Simulation summary

1. GaAlSb2 (P-4m2), Ba on Ga's site, an ordered alloy: DD-RSH-CAM (remark: this charge state isn't settled) shortest Ba–Sb separation, defect charge +1 3.15 Å, Ba dopant offset from the lattice site at q = +1 1.29 Å